Computed values

compound, symmetry, case, functional, remark, net magnetic moment of the simulation cell (spin only) [μ_B], maximum atom-resolved spin moment [μ_B]
Ag2ZnSnS4, I-42m, "Pt substituting for Sn, 1 in 4", r2SCAN+rVV10, doubtful, 0.193, 0.025